Computed values

[r2SCAN+rVV10] Sr4Pt3Cu (space group No. 25): bulk elastic modulus = 52 GPa
[an optimally tuned hybrid (PBE-based)] Bi6MoO12 (space group R-3): tuned amount of Fock exchange in the short range = 19.0 %, spread of the WF selected for tuning = 1.41 Å²
[the study of a defect in HSE06 (with r2SCAN+rVV10's lattice and size correction)] As4S3 (space group Pnma), interstitial Zn: EC − ED (HSE06) = 1.32 eV, defect acceptor ionization energy EA − EV calculated with HSE06 = 2.47 eV, deepest defect energy level above the VBM or below the CBM, whichever is closer (DFT-HSE06) = 1.32 eV
[r²SCAN] Co (space group Fm-3m): bulk elastic modulus = 212 GPa [expt.: bulk modulus = 187 GPa (fcc)]